First-principles data

## tetragonal MoSi2 (molybdenum disilicide) [I4/mmm], random distribution of interstitial oxygen, 3.2 defects per 100 lattice sites
LDA on PBEsol geometries results
N(EF): 0.090 states/(eV atom)

## gaseous WO2(OH)(OtBu)⁻, doublet, anion of: (tert-butoxo)(hydroxo)dioxotungsten
ωB97X-D3(BJ) results
stockholder (Hirshfeld) charge on W: 0.61 e
Hirshfeld charge per terminal O on the central W atom: -0.48 e
Hirshfeld charge on the OH ligand: -0.30 e
OtBu Hirshfeld charge: -0.35 e
integrated spin density on the W atom (Hirshfeld partitioning): 0.82
Hirshfeld Nα − Nβ for each terminal O on the central W: 0.01

## clean TiSi2(001) with the C54 structure, reaction HfCp(NMe2)3 → Hf(NMe2)3* + C5H5* (HfCp(NMe2)3 = (cyclopentadienyl)tris(dimethylamido)hafnium), 1.57 nm² supercell
r2SCAN+rVV10 results
remark: not checked against measurements; other bonds change too; the slab has a lower form
energy of the adsorbed products relative to the separated reactants: -2.38 eV

## the gas-phase silylation MoO2Cl2 + SiH4 → MoO2(SiH3)Cl + HCl
PW6B95-D3(BJ)//ωB97X-D3(BJ) results
remark: not checked against measurements; a species has a lower, rearranged form
reaction enthalpy ΔHr (298 K): 109.7 kJ mol⁻¹

## amorphous Al2O3 with 7.2 OH per nm², trimethylindium adsorbed, 1.11 nm² cell
transition-state theory on optB88-vdW//r2SCAN+rVV10 results
remark: not checked against measurements; includes a surface proton's move; one patch of a glass that a learned potential made; the slab has a lower form
activation energy of non-dissociative desorption at 250 °C (Arrhenius): 1.11 eV
log10(k_des/s⁻¹) for molecular desorption at 150 °C: 4.8
log10(k_des/s⁻¹) for molecular desorption at 250 °C: 7.3
log10(k_des/s⁻¹) for molecular desorption at 350 °C: 9.0
log10(k_des/s⁻¹) for molecular desorption at 450 °C: 10.2

## second intermediate in the aqueous cleavage of the Si-C bond of Si(CH2SiH3)(OH)2-CH2SiH3 (a cluster model of SiC or SiCO) by HF, 3 further explicit waters, etchant at 1 mol/L, dissociative path; at this point: with the bond broken and nothing in its place
ωB97M-V/SMD//B3LYP-D4 results
IAO charge on the central Si atom: 1.73 e
IAO partial charge of the leaving carbon atom: -0.89 e

## reaction IrCp(CO)2* + H* → Ir(CO)2* + CpH* on Si-terminated IrSi(011) (axes b < a < c)
harmonic transition-state theory on RPBE//rev-vdW-DF2 results
remark: the saddle is only one stage's, and another may be higher; DFT didn't follow the whole path; an earlier saddle may be higher
log10 of the forward rate constant in s⁻¹ at 200 °C, per site at unit coverages: 2.8
log10 of the forward rate constant in s⁻¹ at 300 °C, per site at unit coverages: 4.5
log10 of the forward rate constant in s⁻¹ at 400 °C, per site at unit coverages: 5.7
log10 of the site-normalized backward rate constant in s⁻¹ at unit coverages, 300 °C: -8.7

## AlMe2Cl adsorbed on fluorinated rutile TiO2(110), with 5.2 terminal F and 5.2 bridging F per nm², coverage 0.87 per nm², intact
HSE06-D3//r2SCAN+rVV10 results
remark: not checked against measurements; its spin isn't that in which it was relaxed; the program warned about an electronic state; the gap nearly closes, so it's sensitive to the cell and method; depends on the slab's thickness; counts from the monomer, though the vapour can be largely dimers; the surface is metastable, as it has a lower form; at best metastable, as a reacted form is lower in r2SCAN+rVV10
binding energy to the surface (negative if bound): -0.88 eV

## RuO4 adsorbed on Si(100)-(2×1), with one OH and one H on each dimer, and every OH on the same side of the row, coverage 0.85 per nm², intact
RPBE-D3//r2SCAN+rVV10 results
remark: not checked against measurements; the gap nearly closes, so it's sensitive to the cell and method; at best metastable, as a reacted form is lower in r2SCAN+rVV10; a bond of the surface opens
binding energy to the surface (negative if bound): -2.17 eV

## dissociation of adsorbed BH2Br into adsorbed BHBr and H on W(110)
harmonic transition-state theory on RPBE//rev-vdW-DF2 results
decadic logarithm of the forward rate coefficient in s⁻¹ at 200 °C: 9.7
decadic logarithm of the forward rate coefficient in s⁻¹ at 300 °C: 10.4
decadic logarithm of the forward rate coefficient in s⁻¹ at 400 °C: 11.0
log10 of the site-normalized backward rate constant in s⁻¹ at unit coverages, 300 °C: 8.1
log10 of the reactive sticking coefficient at 300 °C: 0.0

## monoclinic InGaZnO4 (IGZO) [P2/m], Al_Ga–F_i pair, Ga and Zn ordered in rows, charge 0, spin 1/2, about C1 symmetry, nucleus: F with 1 Al at 1.78 Å and 2 Zn at 1.97 to 2.13 Å, part of the defect, 2.18 Å from the atom with the most spin
DD-PBE0 on HSE06 geometries results
isotropic ¹⁹F hyperfine coupling constant: 77.1 MHz
¹⁹F axial hyperfine parameter (A∥ − a_iso)/2: 89.2 MHz
Voronoi spin population of the atom: 0.040 electrons

## clean TiN(100), reaction [C5H9O2]* + MoCl5 → Cl* + [C5H9O2]MoCl4* at a full inhibitor layer of pivalic acid (bound by tBuCOOH → C5H9O2* + ½ H2; 3.9 per nm²), 1.78 nm² slab cell, gas phase at 10 Pa
transition-state theory on rev-vdW-DF2//r2SCAN+rVV10 results
remark: not checked against measurements; each molecule is taken to wait as the bound ion; from a constrained structure, not a true saddle; the adsorbed precursor is ionized, so this holds only at about one per cell; the reference layer relaxed to a lower form; with estimated vibrations
log k (base 10, k in s⁻¹) for the surface reaction from the adsorbed state at 400 °C: -18.9

## diamond (carbon), H_i, minimum-energy configuration at every charge state
HSE06 hybrid DFT results
change in defect formation energy at -1.5% volumetric strain under hydrostatic deformation, charge state 0: 217 meV
change in defect formation energy at +1.5% volumetric strain under hydrostatic deformation, charge state 0: -213 meV
change in defect formation energy at -2% biaxial strain in the (001) plane, most favorable orientation, charge state 0: 504 meV
change in defect formation energy at +2% biaxial strain in the (001) plane, most favorable orientation, charge state 0: -504 meV
change in defect formation energy at -1% strain under uniaxial stress along [110] for charge state 0, most favorable orientation: 17 meV
change in defect formation energy at +1% strain under uniaxial stress along [110] for charge state 0, most favorable orientation: -234 meV

## rutile SnO2 [P42/mnm], vacancy of Sn, charge -3, spin 1/2, about C1 symmetry, nucleus: Sn with 6 O at 1.96 to 2.11 Å, 3.84 Å from the atom with the most spin
PBEsol on HSE06 geometries results
remark: the isotropic part lacks core polarization
isotropic component of the tin-119 hyperfine tensor: 37.6 MHz
anisotropic part (A∥ − a)/2 of the ¹¹⁹Sn hyperfine interaction: -0.33 MHz

## rock salt-type AlN:Mg,V (4.17% Mg, 2.08% V, relative to all cations), fully relaxed, single Al45Mg2VN48 SQS
r2SCAN meta-GGA results
remark: the same calculation in r2SCAN+rVV10 missed its lab check
ΔE relative to wurtzite: 311.6 meV per formula unit

## sixth transition state in the aqueous cleavage of the Si-N bond of SiF3-NHSiH3 (a cluster model of silicon nitride) by NH2OH (by its O), 3 further explicit waters, etchant at 1 mol/L, associative path; at this point: Si-N breaks
B3LYP-D4/C-PCM results
interatomic distance r(Si-N) for the bond to the departing group: 3.357 Å
abs(ν_imag): 46 cm-1